We ran the study of doping limits (r2SCAN+rVV10, against HSE06's band edges) on Mg4Te3S (Pmm2) and found that its n-type doping limit (E_CBM − EF) is -0.47 eV, its p-type Fermi level limit above Ev is 0.14 eV and its minimum of the electron and hole doping limits is -0.47 eV.
When 2H delafossite CuAlO2 is calculated with the study of doping limits (r2SCAN, against HSE06's band edges), the n-type doping limit (E_CBM − EF) is 1.27 eV, the p-type Fermi level limit above Ev is -1.50 eV and the minimum of the electron and hole doping limits is -1.50 eV.
When RaTi2O5 (Pnma) is calculated with the study of doping limits (r2SCAN, against HSE06's band edges), the n-type doping limit (E_CBM − EF) is -0.48 eV and the p-type Fermi level limit above Ev is 1.58 eV.
We ran the study of doping limits (r2SCAN, against HSE06's band edges) on In10SnS14 (No. 6) and found that its n-type doping limit (E_CBM − EF) is 0.70 eV and its p-type Fermi level limit above Ev is 1.09 eV.
When Pb2Ti3O8 (No. 12) is calculated with the study of doping limits (r2SCAN+rVV10, against HSE06's band edges), the n-type doping limit (E_CBM − EF) is 0.50 eV and the p-type Fermi level limit above Ev is 0.56 eV.
We ran the study of doping limits (r2SCAN, against HSE06's band edges) on ErSiO (No. 166) and found that its n-type doping limit (E_CBM − EF) is -0.22 eV and its p-type Fermi level limit above Ev is -0.49 eV.
When V2O3(SeO4)2 (No. 15) is calculated with the study of doping limits (r2SCAN, against HSE06's band edges), the n-type doping limit (E_CBM − EF) is 0.58 eV.
We ran the study of doping limits (r2SCAN, against HSE06's band edges) on TbP5 (No. 11) and found that its n-type doping limit (E_CBM − EF) is -1.15 eV.
When c-BP is calculated with the study of doping limits (r2SCAN+rVV10, against HSE06's band edges), the n-type doping limit (E_CBM − EF) is -1.00 eV and the p-type Fermi level limit above Ev is -0.96 eV.
When AgSbTeO6 (No. 163) is calculated with the study of doping limits (r2SCAN, against HSE06's band edges), the n-type doping limit (E_CBM − EF) is 0.06 eV and the p-type Fermi level limit above Ev is 0.75 eV.
We ran the study of doping limits (r2SCAN+rVV10, against HSE06's band edges) on CuGeAsS (R3m) and found that its n-type doping limit (E_CBM − EF) is -0.40 eV and its p-type Fermi level limit above Ev is -0.79 eV.
When HgGa4Sb4Te (No. 160) is calculated with the study of doping limits (r2SCAN, against HSE06's band edges), the n-type doping limit (E_CBM − EF) is -0.15 eV, the p-type Fermi level limit above Ev is 0.19 eV and the minimum of the electron and hole doping limits is -0.15 eV.
We ran the study of doping limits (r2SCAN, against HSE06's band edges) on alpha-CdP2 and found that its n-type doping limit (E_CBM − EF) is -0.05 eV and its p-type Fermi level limit above Ev is -0.34 eV.
When orthorhombic Ca2Ge is calculated with the study of doping limits (r2SCAN+rVV10, against HSE06's band edges), the n-type doping limit (E_CBM − EF) is -0.61 eV and the p-type Fermi level limit above Ev is -0.72 eV.
When Cu4SiP8 (No. 88) is calculated with the study of doping limits (r2SCAN, against HSE06's band edges), the n-type doping limit (E_CBM − EF) is 0.44 eV, the p-type Fermi level limit above Ev is 0.20 eV and the minimum of the electron and hole doping limits is 0.20 eV.
We ran the study of doping limits (r2SCAN, against HSE06's band edges) on Cu2SiTe2Se (Cmc21) and found that its n-type doping limit (E_CBM − EF) is 0.47 eV and its p-type Fermi level limit above Ev is -0.53 eV.
When Hg2CdSe3 (No. 9) is calculated with the study of doping limits (r2SCAN+rVV10, against HSE06's band edges), the n-type doping limit (E_CBM − EF) is -0.85 eV and the p-type Fermi level limit above Ev is -0.04 eV.
When Cu2MgSiSe2S2 (C2) is calculated with the study of doping limits (r2SCAN, against HSE06's band edges), the n-type doping limit (E_CBM − EF) is 1.40 eV, the p-type Fermi level limit above Ev is 0.09 eV and the higher of the two doping limits, each measured into the gap from its band edge is 1.40 eV.
When monoclinic SrBiO3 is calculated with the study of doping limits (r2SCAN+rVV10, against HSE06's band edges), the n-type doping limit (E_CBM − EF) is 0.48 eV.
When HgAl2S4 (No. 82) is calculated with the study of doping limits (r2SCAN, against HSE06's band edges), the n-type doping limit (E_CBM − EF) is 0.33 eV, the p-type Fermi level limit above Ev is 1.18 eV and the higher of the two doping limits, each measured into the gap from its band edge is 1.18 eV.
When Sn2Sb2Se5 (P-3m1) is calculated with the study of doping limits (r2SCAN+rVV10, against HSE06's band edges), the n-type doping limit (E_CBM − EF) is 0.31 eV and the p-type Fermi level limit above Ev is -0.01 eV.
When Sc3IrO6 (No. 148) is calculated with the study of doping limits (r2SCAN, against HSE06's band edges), the n-type doping limit (E_CBM − EF) is 2.33 eV and the p-type Fermi level limit above Ev is -1.21 eV.
We ran the study of doping limits (r2SCAN+rVV10, against HSE06's band edges) on RbCuPdS5 (P21/m) and found that its n-type doping limit (E_CBM − EF) is 0.74 eV and its p-type Fermi level limit above Ev is 0.01 eV.
When SrNb8O14 (Pbam) is calculated with the study of doping limits (r2SCAN, against HSE06's band edges), the n-type doping limit (E_CBM − EF) is -0.64 eV and the p-type Fermi level limit above Ev is -0.05 eV.
We ran the study of doping limits (r2SCAN, against HSE06's band edges) on CuGa2AsTe2 (I-4m2) and found that its n-type doping limit (E_CBM − EF) is 0.24 eV and its p-type Fermi level limit above Ev is -0.31 eV.
We ran the study of doping limits (r2SCAN, against HSE06's band edges) on CuAlTeS (Cc) and found that its n-type doping limit (E_CBM − EF) is 1.351 eV and its p-type Fermi level limit above Ev is -0.06 eV.
When orthorhombic GeS (No. 62) is calculated with the study of doping limits (r2SCAN+rVV10, against HSE06's band edges), the n-type doping limit (E_CBM − EF) is 0.64 eV, the p-type Fermi level limit above Ev is -0.28 eV and the minimum of the electron and hole doping limits is -0.28 eV.
We ran the study of doping limits (r2SCAN, against HSE06's band edges) on alpha-Al4SiC4 and found that its n-type doping limit (E_CBM − EF) is 0.81 eV and its higher of the two doping limits, each measured into the gap from its band edge is 1.21 eV.
When HgBeSe2 (No. 122) is calculated with the study of doping limits (r2SCAN, against HSE06's band edges), the n-type doping limit (E_CBM − EF) is 0.263 eV and the p-type Fermi level limit above Ev is -0.26 eV.
When Ag2SnTe3 (No. 9) is calculated with the study of doping limits (r2SCAN+rVV10, against HSE06's band edges), the n-type doping limit (E_CBM − EF) is -0.076 eV and the p-type Fermi level limit above Ev is -0.24 eV.
When K2SnTe3 (Cmce) is calculated with the study of doping limits (r2SCAN, against HSE06's band edges), the n-type doping limit (E_CBM − EF) is 0.36 eV, the p-type Fermi level limit above Ev is 0.02 eV and the minimum of the electron and hole doping limits is 0.02 eV.
When gamma-In2Se3 is calculated with the study of doping limits (r2SCAN+rVV10, against HSE06's band edges), the n-type doping limit (E_CBM − EF) is -0.24 eV and the p-type Fermi level limit above Ev is 0.52 eV.